Computed values

When Ni2IrPt5 (Pbam, orthorhombic) is calculated with r2SCAN, the sizes of spin moments (with spin-orbit coupling, Ni) is 1.00 μB.
We ran r2SCAN on CrCo2Ir (Ama2, orthorhombic) and found that its sizes of spin moments (with spin-orbit coupling, Cr) is 2.65 μB, its sizes of spin moments (with spin-orbit coupling, Co) is 1.78 μB, its sizes of spin moments (with spin-orbit coupling, Ir) is 0.47 μB and its net spin moment (with spin-orbit coupling) is 0.97 μB per formula unit.
We ran r2SCAN+U on AgCrPuO6 (P-31c, trigonal) and found that its sizes of spin moments (with spin-orbit coupling, Ag) is 0.30 μB, its sizes of spin moments (with spin-orbit coupling, Cr) is 2.03 μB, its sizes of spin moments (with spin-orbit coupling, Pu) is 1.52 μB, its sizes of spin moments (with spin-orbit coupling, O) is 0.17 μB and its net spin moment (with spin-orbit coupling) is 2.95 μB per formula unit.
When Na2NpTaN4 (P2/m) is calculated with r2SCAN, the sizes of spin moments (with spin-orbit coupling, Np) is 1.56 μB.
When Tl2AuF8 (C2/m, monoclinic) is calculated with r2SCAN, the sizes of spin moments (with spin-orbit coupling, Au) is 0.55 μB.
We ran r2SCAN on Fe2TaSi (Cmcm) and found that its sizes of spin moments (with spin-orbit coupling, Fe) is 2.08 μB.
When GdSbS (P4/nmm, tetragonal) is calculated with r2SCAN, the sizes of spin moments (with spin-orbit coupling, Gd) is 6.96 μB.
When Y4FeBi (C2/c, monoclinic) is calculated with r2SCAN, the sizes of spin moments (with spin-orbit coupling, Y) is 0.28 μB and the sizes of spin moments (with spin-orbit coupling, Fe) is 2.54 μB.
When CrPd8Au2 (C2/m, monoclinic) is calculated with r2SCAN, the sizes of spin moments (with spin-orbit coupling, Cr) is 3.21 μB, the sizes of spin moments (with spin-orbit coupling, Pd) is 0.12 μB and the net spin moment (with spin-orbit coupling) is 2.56 μB per formula unit.
We ran r2SCAN+rVV10 on Cs2Li2UTe4 (C2/m, monoclinic) and found that its sizes of spin moments (with spin-orbit coupling, U) is 2.01 μB.
We ran r2SCAN+rVV10 on CsNpPuCl6 (C2/c, monoclinic) and found that its sizes of spin moments (with spin-orbit coupling, Np) is 3.69 μB and its sizes of spin moments (with spin-orbit coupling, Pu) is 5.08 μB.
We ran r2SCAN+U on NaPb2MnF11 (C2/m, monoclinic) and found that its sizes of spin moments (with spin-orbit coupling, Mn) is 4.15 μB.